First-principles data

Q: What does r²SCAN give for intermetallic ScHfZrAl in Pmmm, no. 47?
A: The Sc 3d orbital occupancy per atom is 1.9, the scandium 3d band centre (filled states only, Fermi level at zero) is -1.36 eV, the Hf 5d orbital occupancy per atom is 3.1, the hafnium 5d band centre (filled states only, Fermi level at zero) is -1.48 eV, the Zr 4d orbital occupancy per atom is 3.2 and the zirconium 4d band centre (filled states only, Fermi level at zero) is -1.47 eV.

Q: What does r²SCAN with spin–orbit coupling give for Co22B6Sb in Fm-3m?
A: The spin contribution to the magnetization is 1.34 T.

Q: What does r²SCAN give for Bi4NiS7 (bismuth nickel sulfide) in C2/m, no. 12?
A: The dNN(Ni–S) is 2.34 Å and the dNN(Bi–S) is 2.61 Å.

Q: What does r²SCAN give for Ti3Ge in Pmmn?
A: The C_abs/V of a small sphere in water (400–700 nm) is 14 μm²/μm³ and the C_abs/V of a small sphere in water (700–1350 nm) is 4.5 μm²/μm³.

Task: estimate the r²SCAN result for Ca2IrAl3 in P63/mmc.
Answer: mean imaginary part of the interband dielectric function from 800 to 2500 nm 24

Task: estimate the r²SCAN result for TbPt2Si (terbium platinum silicide) in Pnma, no. 62.
Answer: C_abs/V of a small sphere in water (400–700 nm) 14 μm²/μm³ and C_abs/V of a small sphere in water (700–1350 nm) 5.0 μm²/μm³

Task: estimate the HSE result for K3La2InS6 (potassium lanthanum indium sulfide) in C2/m, no. 12.
Answer: calculated direct band gap 3.07 eV and calculated fundamental gap including spin–orbit effects 2.90 eV

Task: estimate the r²SCAN+rVV10 result for (N2H5)2(C2N8) in P-1, no. 2.
Answer: E_f 0.0 eV per atom

Task: estimate the r²SCAN result for HoMn6Ge6 (holmium manganese germanide) in P6/mmm, no. 191.
Answer: B0 135 GPa

Task: estimate the r²SCAN+rVV10 result for Ge5As2Te8 in C2/m, no. 12.
Answer: electric field gradient Vzz at As -3.29 ×10²¹ V/m², electric field gradient asymmetry η at the arsenic nucleus 0.67, As NQCC (absolute value) 24.7 MHz and maximum arsenic nuclear quadrupole resonance (NQR) frequency 13.2 MHz

Q: What does r²SCAN+U give for CoPuO4 (cobalt plutonium oxide) in Cmmm, no. 65?
A: The E_f is -2.2 eV per atom.

Q: What does r²SCAN give for HfRuP in P-62m?
A: The B0 is 235 GPa.

Task: estimate the r²SCAN result for Zr5GaSi3 (zirconium gallium silicide) in P6_3/mcm, no. 193.
Answer: average Bader volume of Zr 15.3 Å³, average Bader volume of Ga 18.6 Å³ and average Bader volume of Si 23.8 Å³

Task: estimate the r²SCAN result for Zn7Ga2 in P-31m.
Answer: reflectance (λ = 450 nm) 80 %, reflectance (λ = 550 nm) 82 %, reflectance (λ = 633 nm) 90 % and reflectance (λ = 650 nm) 91 %

Q: What does r²SCAN give for intermetallic Ta14NbMo in Cmmm, no. 65?
A: The E_f is 0.0 eV per atom.

Task: estimate the HSE result for AgBeF3 (silver beryllium fluoride) in C2/c, no. 15.
Answer: calculated direct band gap 4.32 eV and calculated fundamental gap including spin–orbit effects 4.15 eV